DFT results

Experiment gives Ag2MnS4Sn (monoclinic) a band gap of 2.0 eV.
Q: What does DFT-r2SCAN give for tetragonal Ag2MnS4Sn [I-4, tetragonal]?
A: The calculated min. direct gap is 1.09 eV and the calculated energy gap including spin-orbit interaction is 1.08 eV.

Task: estimate the DFT-r2SCAN result for orthorhombic Pd3Pt3Sn2 [Pmmm, orthorhombic].
Answer: electronic density of states at the Fermi level N(EF) 0.22 per eV per atom

Q: What does DFT-r2SCAN give for orthorhombic CoGa6Ir5 [Cmmm, orthorhombic]?
A: The calculated energy gap including spin-orbit interaction is 0.00 eV.

Task: estimate the DFT-r2SCAN result for orthorhombic BiO3Rh [Cmcm, orthorhombic].
Answer: number of electrons in occupied 6s states per Bi atom 1.8, barycentre of the filled part of the Bi 6s band referenced to the valence band edge Ev -9.46 eV, number of electrons in occupied 6p states per Bi atom 1.3, barycentre of the filled part of the Bi 6p band referenced to the valence band edge Ev -5.06 eV, number of electrons in occupied 4d states per Rh atom 7.3 and barycentre of the filled part of the Rh 4d band referenced to the valence band edge Ev -2.63 eV